| Compound | Symmetry | System | Functional | Remark | Result |
|---|---|---|---|---|---|
| SrIn$_5$O$_8$ | F$\bar{4}$3m, no. 216 | - | N12 | - | D(E) averaged from about 0.4 eV below to about 0.4 eV above E$_F$ 0.095 states/eV per atom |
| IrGe | Pnma, no. 62 | - | DFT-r2SCAN | - | D(E) averaged from about 0.4 eV below to about 0.4 eV above E$_F$ 0.486 states/eV per atom; isotropic shear modulus μ (Hill approximation) 69.63 GPa; VRH Young's modulus 185.5 GPa; ν$_H$ 0.332; longitudinal wave speed c$_L$ in a polycrystal 4.440 km s⁻¹; transverse sound velocity v$_t$ of the polycrystalline aggregate 2.226 km s⁻¹ |
| Mn$_2$Ag$_2$AsS$_6$ | C2/m, no. 12 | C2/m-type order, 67% pairs of dissimilar atoms | WC | not the ground state | D(E) averaged from about 0.4 eV below to about 0.4 eV above E$_F$ 0.541 states/eV per atom; spin polarisation in the vicinity of the Fermi level -54.30 %; maximum local spin moment 1.829 μ_B |
| Sn$_5$Se$_7$ | C2/m, no. 12 | - | DFT (LDA) | doubtful: the average over energy may be far from the value at the Fermi level itself, and can even change the other way | D(E) averaged from about 0.4 eV below to about 0.4 eV above E$_F$ 0.315 states/eV per atom |
| Fe4Co4SiGe3 | Pm | - | DFT-PBEsol | - | D(E) averaged from about 0.4 eV below to about 0.4 eV above E$_F$ 1.034 states/eV per atom; spin polarisation in the vicinity of the Fermi level -42.71 %; maximum local spin moment 2.217 μ_B |
| Nb$_{15}$Co | Cmmm, no. 65 | -0.8% uniaxial deformation along [010] | DFT-r2SCAN | - | D(E) averaged from about 0.4 eV below to about 0.4 eV above E$_F$ 1.148 states/eV per atom; energy difference ΔE with respect to the unstrained lattice 0.245 meV atom⁻¹; tension-positive uniaxial stress -0.437 GPa |
| W2MnPtNi2 | P4mm | - | DFT-HSE06 | - | D(E) averaged from about 0.4 eV below to about 0.4 eV above E$_F$ 0.518 states/eV per atom; maximum local spin moment 3.955 μ_B |
| Pd$_6$AlSb | P4/mmm, no. 123 | - | DFT-r2SCAN | - | D(E) averaged from about 0.4 eV below to about 0.4 eV above E$_F$ 0.422 states/eV per atom |
| Sn4S4Se3Te | P3m1 | - | r2SCAN+D3(BJ) | - | D(E) averaged from about 0.4 eV below to about 0.4 eV above E$_F$ 0.157 states/eV per atom |
| Ru4AgPt3Al8 | I4/mmm | - | WC | - | D(E) averaged from about 0.4 eV below to about 0.4 eV above E$_F$ 0.313 states/eV per atom |
| Ti$_3$SnSe$_3$Te$_5$ | P3m1, no. 156 | - | DFT (LDA) | - | D(E) averaged from about 0.4 eV below to about 0.4 eV above E$_F$ 0.697 states/eV per atom |
| TiNbRh$_6$In$_4$ | Cmmm, no. 65 | - | DFT-PBEsol | doubtful: it relaxed to a cell whose proportions differ from the given one's by over 8% | D(E) averaged from about 0.4 eV below to about 0.4 eV above E$_F$ 0.679 states/eV per atom; energy relative to the I4/mmm ordering -1.384 meV atom⁻¹ |
| La$_8$P$_3$NS$_3$ | R$\bar{3}$m, no. 166 | ε$_{biax}$ = +2% in the (10$\bar{1}$0) plane | MS-PBEl | - | D(E) averaged from about 0.4 eV below to about 0.4 eV above E$_F$ 0.596 states/eV per atom |
| HfZr$_3$Se$_6$Te$_2$ | P3m1, no. 156 | at 1.5 GPa | DFT (LDA) | - | D(E) averaged from about 0.4 eV below to about 0.4 eV above E$_F$ 0.242 states/eV per atom |
| Cd2Ga2Sn3 | P-1 | - | DFT-HSE06 | - | D(E) averaged from about 0.4 eV below to about 0.4 eV above E$_F$ 0.376 states/eV per atom |
| Y$_3$Pt$_4$As$_4$ | Immm, no. 71 | same cell size and shape as Y$_3$Ni$_4$As$_4$ | optB88-vdW | - | D(E) averaged from about 0.4 eV below to about 0.4 eV above E$_F$ 0.382 states/eV per atom |